Calculated properties

Sc4ZrN4 (scandium zirconium nitride) (I4/m), face: (0 0 1)
functional: GGA-PBEsol
surface energy of the lowest termination of (001): 1.39 J/m²
work function of the lowest termination of (001): 2.72 eV